Calculated properties

O vacancy near the interface of SiO2 on both polar faces of 4H-SiC, depth 2.6 Å from interface 1 into amorphous SiO2, 4H-SiC Si face (0001)
functional: HSE06
remark: one site in one model; this method missed its lab check
ε(+2/0) − E_VBM, 4H-SiC: 0.64 eV